Simulation summary

## monoclinic SiSSe (P2_1/c, No. 14)
rev-vdW-DF2 results
atomic volume: 24.9 A^3/atom

## tetragonal ZrTi5C6 (P4/mmm, No. 123), B_C (site 3 of 4), 1 in 24
r2SCAN results
substitutional energy: 1.66 eV

## γ-Nb4N3, Ta_Nb (5-fold site), 1 in 20
r2SCAN results
substitutional energy: 0.12 eV

## orthorhombic HgZn3O4 (Pmn2_1, No. 31)
r2SCAN results
lattice constant a: 6.678 Å
b-axis lattice constant: 5.777 Å
lattice parameter c: 5.411 Å

## monoclinic Ni2Al5 (C2/c, No. 15), (001) surface plane, 16.5 Å film
HSE03 results
calculated E_g: 0.00 eV

## rhombohedral Zr2GaN (R3m, No. 160), (11-20) surface plane, 6.4 Å film
LDA results
electron work function: 3.28 eV

## tetragonal ZrNi5Al4 (P4/mmm, No. 123), (110) surface plane, 8.2 Å film
r²SCAN+rVV10 results
average DOS within approximately ±0.2 eV of the Fermi level: 0.613 states/eV per atom

## AuBiO2 (C2/m), neutral Au vacancy (site 2 of 2), 32-atom cell
r²SCAN+D3(BJ)-ATM results
calculated widest DOS gap near the Fermi level E_F: 1.553 eV
calculated energy of the lowest unoccupied state relative to the highest occupied state: 0.000 eV